## methylated amorphous SiO2 (a model of SiOCH), with 2.8 Si-CH3 and 1.4 OH per nm², reaction O-H* + HfCpCl3 → O-HfCl3* + CpH (HfCpCl3 = trichloro(cyclopentadienyl)hafnium), 1.45 nm² cell
optB88-vdW//r2SCAN+rVV10 results
remark: not checked against measurements; one patch of a glass that a learned potential made; the slab may have a lower form
energy of the adsorbed products relative to the separated reactants: -1.08 eV
net reaction energy with reactants and products at infinite separation: -0.33 eV
overall reaction energy, separated reactants to separated products (annealed surface): -0.46 eV
product desorption energy: 0.75 eV

## the reaction C2H4* → 2 CH2* on Ru(10-15)
optB88-vdW//rev-vdW-DF2 results
remark: not checked against measurements
ΔE_rxn (species adsorbed separately): 0.32 eV